First-principles data

| Formula | Space group | System | Theory | Result |
|---|---|---|---|---|
| gallium selenide | - | atomically thin sheet, biaxial in-plane strain ε = +1.6% | GGA-PBEsol | mean nearest-neighbor separation 2.465 Å; vertical height h between the lowest and highest atoms 4.754 Å; shortest center-to-vertex distance in the Se coordination polyhedron 2.486 Å; d_max from Se to its first coordination shell 2.486 Å |
| PbZn3Se2Te2 | R3m | on the lattice of PbCd3Se2Te2 | GGA-PBE | mean nearest-neighbor separation 2.662 Å; average Zn-site bond length (6 nearest neighbors) 3.080 Å |
| TiTaMo | Imma | +1.8% shear, axes [100] and [001] | GGA-PBEsol | mean nearest-neighbor separation 2.703 Å; shortest center-to-vertex distance in the Ti coordination polyhedron 2.577 Å; d_max from Ti to its first coordination shell 2.660 Å |
| marcasite-type RuSb2 | Pnnm | +2% biaxial strain in the (001) plane, other dimensions held | r²SCAN | mean nearest-neighbor separation 2.692 Å; shortest center-to-vertex distance in the Ru coordination polyhedron 2.692 Å; d_max from Ru to its first coordination shell 2.698 Å |
| Ta₃Pt₃Ge₂Si | P6̄ | lattice fixed to that of Ta₃Co₃Ge₂Si | GGA-PBEsol | mean nearest-neighbor separation 2.401 Å; average Pt-site bond length (12 nearest neighbors) 2.685 Å |
| VPtTe₄ | C2/m | -2.25% uniaxial deformation along [001], cell otherwise fixed | PBE+D3(BJ) | mean nearest-neighbor separation 2.678 Å; shortest center-to-vertex distance in the Te coordination polyhedron 2.667 Å; d_max from Te to its first coordination shell 2.702 Å |
| LiNO3 | R-3c | +1% uniaxial strain along [11-20], other dimensions held | GGA-PBEsol | mean nearest-neighbor separation 1.435 Å; shortest center-to-vertex distance in the Li coordination polyhedron 2.131 Å; d_max from Li to its first coordination shell 2.153 Å |
| TaW₆Mo | P2/m | +2% (001) biaxial strain, out-of-plane dimension fixed | GGA-PBEsol | mean nearest-neighbor separation 2.730 Å; shortest center-to-vertex distance in the Ta coordination polyhedron 2.782 Å; d_max from Ta to its first coordination shell 2.799 Å |